{"compound": "PdAs2O6", "space_group": "P-31m", "method": "DFT (PBEsol)", "formation energy [eV atom⁻¹]": -1.00}
{"compound": "SrMg7Cd24Te32", "space_group": "Fmm2", "method": "HSEsol", "formation energy [eV atom⁻¹]": -0.67}
{"compound": "Ba2CuScO4", "space_group": "P4/mmm", "method": "r2SCAN meta-GGA", "formation energy [eV atom⁻¹]": -2.80}
{"compound": "La4Co3FeO12", "space_group": "P-1", "method": "r²SCAN+U", "formation energy [eV atom⁻¹]": -2.62}